DFT results

r2SCAN meta-GGA run on trigonal Ba₃P₆O₆N₈ (P-3), (0001) surface finished: specific surface energy = 0.89 J m⁻²
r2SCAN meta-GGA run on Tl2SnTe3 (Pnma), (010) surface finished: specific surface energy = 0.16 J m⁻²
r2SCAN meta-GGA run on orthorhombic CdGeAsP (I2₁2₁2₁), (114) surface (remark: may be polar) finished: specific surface energy = 0.77 J m⁻²
r2SCAN meta-GGA run on tetragonal lithium yttrium tantalum oxide Li₂YTa₂O₇ (I4/mmm), (001) surface (remark: perhaps lowered by a distortion) finished: specific surface energy = 0.87 J m⁻²